Calculated properties

According to RPBE, L10 NiFe (remark: doubtful: it includes the strain energy of another functional's geometry) has a ΔHf of -0.03 eV atom⁻¹.
According to DFT-PBEsol, tetragonal TaSiAs (No. 129) has a ΔHf of -0.59 eV atom⁻¹.